{"formula": "low quartz (silicon dioxide)", "case": "silver at an interstitial site, charge +2, spin 1/2, about C2 symmetry, nucleus: Si with 4 O at 1.59 to 1.66 Å, 3.36 Å from the atom with the most spin, mean of 2 alike", "xc": "hybrid DFT (HSE06)", "∫(ρ↑ − ρ↓) dV over the atom's Voronoi cell [electrons]": 0.000}